DFT results

hexagonal PtPdCe2P2 (P-6m2, No. 187) was studied in r²SCAN, where its nearest-neighbour bond length d(Pd–P) equals 2.43 Å, its nearest-neighbour bond length d(Pt–P) equals 2.43 Å and its nearest-neighbour bond length d(Ce–P) equals 3.14 Å.

Within r²SCAN, monoclinic PdCaF5 (C2/c, No. 15) is found to have a nearest-neighbour bond length d(Pd–F) of 1.93 Å and a nearest-neighbour bond length d(Ca–F) of 2.20 Å.

Within r²SCAN+rVV10, monoclinic KDy(C2O4)(SO4)·H2O (P21/c, No. 14) is found to have a nearest-neighbour bond length d(H–O) of 0.98 Å, a nearest-neighbour bond length d(C–O) of 1.25 Å, a nearest-neighbour bond length d(S–O) of 1.47 Å, a nearest-neighbour bond length d(Dy–O) of 2.28 Å and a nearest-neighbour bond length d(K–O) of 2.72 Å.

La2Ir2Ga3 (C2/m) was studied in r²SCAN, where its nearest-neighbour bond length d(Ir–Ga) equals 2.57 Å and its nearest-neighbour bond length d(La–Ir) equals 3.07 Å.